First-principles data

Within r2SCAN + T-matrix, a S_C center in 3C-silicon carbide (F-43m, #216) (charge +2) (remark: not checked against measurements; the defect's scattering is probably a little low; a weak resonance can come from the cell's size) is found to have a resonant frequency of phonon–defect scattering of 7.4 THz.
Within r2SCAN + T-matrix, a Hf_Ge center in germanium (Ge) (neutral, Hf relaxed off the site, like an interstitial beside a vacancy) (remark: not checked against measurements; rough, as its electronic state depends on the k-points) is found to have a resonant frequency of phonon–defect scattering of 1.2 THz.
A Pb_Ga center in gallium nitride (GaN) (charge +1) was studied in r2SCAN + T-matrix (remark: not checked against measurements; the defect's scattering is probably a little low; a weak resonance can come from the cell's size), where its resonant frequency of phonon–defect scattering equals 2.7 THz.
Within PBEsol (partly with r2SCAN force constants) + T-matrix, a Ni_Ga center in gallium arsenide (GaAs) (charge -1, 2 unpaired electrons) (remark: not checked against measurements; the defect's scattering is probably a little low; a weak resonance can come from the cell's size; leaves out scattering by the defect's spin or reorientation; from a small supercell, whose images affect the defect strongly; sensitive to a small gap between the defect's levels) is found to have a resonant frequency of phonon–defect scattering of 1.1 THz.
A Cu_i center in gallium phosphide (GaP) (charge +1) was studied in PBEsol (partly with r2SCAN force constants) + T-matrix (remark: not checked against measurements; the defect's scattering is probably a little low; a weak resonance can come from the cell's size), where its resonant frequency of phonon–defect scattering equals 1.8 THz.
Within r2SCAN + T-matrix, a Fe_i center in aluminum nitride (AlN) (charge +1, 3 unpaired electrons) (remark: not checked against measurements; the defect's scattering is probably a little low; a weak resonance can come from the cell's size; leaves out scattering by the defect's spin or reorientation) is found to have a resonant frequency of phonon–defect scattering of 4.9 THz.
Within HSE06 (partly with r2SCAN force constants) + T-matrix, interstitial Co in C (Fd-3m) (charge -1) (remark: not checked against measurements; from a small supercell, whose images affect the defect strongly) is found to have a resonant frequency of phonon–defect scattering of 5.9 THz.
Within r2SCAN + T-matrix, a Zr_B center in zinc-blende boron phosphide (charge +1, Zr relaxed off the site) (remark: not checked against measurements) is found to have a resonant frequency of phonon–defect scattering of 4.1 THz.
Within HSE06 (partly with r2SCAN force constants) + T-matrix, a Cu_i center in cubic boron nitride (BN) (F-43m, #216) (charge -1) (remark: not checked against measurements; the defect's scattering is probably a little low; a weak resonance can come from the cell's size; from a small supercell, whose images affect the defect strongly) is found to have a resonant frequency of phonon–defect scattering of 5.3 THz.
Within HSE06 (partly with r2SCAN force constants) + T-matrix, Au on Si's site in diamond cubic Si (Fd-3m) (charge -1) (remark: not checked against measurements; rough, as its electronic state depends on the k-points; the force constants are rough) is found to have a resonant frequency of phonon–defect scattering of 1.8 THz.
A P_O center in wurtzite beryllium oxide (P63mc, #186) (neutral, 1 unpaired electron) was studied in PBEsol (partly with r2SCAN force constants) + T-matrix (remark: not checked against measurements; leaves out scattering by the defect's spin or reorientation; the change in the bonds probably reaches beyond the atoms calculated; from a small supercell, whose images affect the defect strongly; rough, as an atom is too loosely held to be harmonic), where its resonant frequency of phonon–defect scattering equals 0.87 THz.
A Se_N center in beta-silicon nitride (2c (on the threefold axis) N site, charge +1) was studied in PBEsol (partly with r2SCAN force constants) + T-matrix (remark: not checked against measurements; the defect's scattering is probably a little low; a weak resonance can come from the cell's size; this method makes the pure crystal's conductivity far too high), where its resonant frequency of phonon–defect scattering equals 3.3 THz.